First-principles data

ScBi₂FeO₆ (No. 146), -1% biaxial strain in the (0001) plane by CHGNet 0.3.0 (machine-learned potential) -> strain energy per atom 1.619 meV per atom, average in-plane stress (tensile positive) -1.928 GPa
alpha-germanium monotelluride, +3% biaxial strain in the (0001) plane by r2SCAN+rVV10 -> strain energy per atom 14.15 meV per atom, average in-plane stress (tensile positive) 2.712 GPa
nickel digermanide (No. 64), +2% biaxial strain in the (001) plane, other dimensions held by vdW-DF-cx (remark: doubtful) -> strain energy per atom 9.288 meV per atom
Ga₄P₂AsSb (No. 25), +2% biaxial strain in the (100) plane by SevenNet-0+D3(BJ) (machine-learned potential) -> strain energy per atom 6.199 meV per atom, average in-plane stress (tensile positive) 2.211 GPa